Q: What does PBEsol give for the monoclinic NaMoO3F (010) surface [P2_1/m] (thickness t = 7.4 Å)?
A: The electron affinity (EA) is 4.90 eV.

Task: estimate the AM05 result for the rhombohedral Hg3ZnSe2Te2 (11-20) surface [R3m] (thickness t = 8.8 Å).
Answer: ionisation energy 5.19 eV

Task: estimate the optB86b-vdW result for a (10-10)-oriented slab of CdO (cadmium oxide) (≈13 Å thick, O → S substitution at the outermost O sites).
Answer: workfunction 5.62 eV

Task: estimate the HISS result for the (100) surface of RbCuCl3 [I4/mmm] (10.2 Å film).
Answer: ionisation energy 7.01 eV